Simulation summary

GLLB-SC gives Cu₃NbSe₂S₂ (space group Cmm2) (+1% biaxial strain in the (001) plane) a calculated band-gap energy of 2.4 eV.